Simulation summary

Calculations on the band of the C-H stretch of CH2 bonded to C and N (the lower in wavenumber of 2 such; one mode per cell) at the reacting site after the step Si-H* + Hf(NEtMe)4 → Si-NEtMe* + HfH(NEtMe)3 on hydrogen-terminated silicon (100)-(2×1) with one hydrogen atom at each end of every dimer (supercell cross-section 1.2 nm²) with r2SCAN+rVV10 (remark: the product may have lower forms) yield a harmonic wavenumber of 2912 cm^-1, an anharmonic wavenumber estimated from a Morse potential of 2772 cm^-1 and a harmonic vibrational frequency upon H-to-D isotopic substitution of 2123 cm^-1.
Calculations on the band of the O-H stretch of weakly hydrogen-bonded OH bonded to Si (one mode per cell) at the reacting site after the step O-H* + HfCp(NMe2)3 → O-Hf(C5H5)(NMe2)2* + HNMe2 on α-cristobalite SiO2(101) surface with 4.9 single silanol groups per nm² (supercell cross-section 1.6 nm²) with GGA-PBEsol (remark: such values missed their lab check in r2SCAN+rVV10; the product may have lower forms) yield a harmonic wavenumber of 3555 cm^-1.
Calculations on the N-N pair (N(i)–N(i)) in monoclinic HfO2 in P2_1/c (charge -1, Ci symmetry, local vibrational mode: the only one, mainly a stretch of N-N) with RPBE at r2SCAN's lattice (remark: its lab check passed, but had no case like this) yield a harmonic wavenumber of 1960 cm^-1.
With HSE06 at r2SCAN's lattice, we obtain for the C-C pair (C(Al)–C(O)) in α-Al2O3 (charge +3, C1 symmetry, local vibrational mode: the highest of 4, shared by the defect's C and C) (remark: its lab check passed, but had no case like this; the structure may be metastable in r2SCAN) a harmonic wavenumber of 1336 cm^-1.
With GGA-PBEsol, we obtain for the band of the C-H stretch of CH3 bonded to N (the highest in wavenumber of 3 such; one mode per cell) at the reacting site after the step Hf(NEtMe)4 → Hf(NEtMe)3* + NEtMe* on bare (0001) facet of β-phase Si3N4 (supercell cross-section 1.5 nm²) (remark: such values missed their lab check in r2SCAN+rVV10; the product may have lower forms) a harmonic wavenumber of 3007 cm^-1.